formula & space group & theory & calculated bandgap [eV] \\
\hline
ScRbS$_{2}$ & R$\bar{3}$m & hybrid DFT (HSE06) & 2.80 \\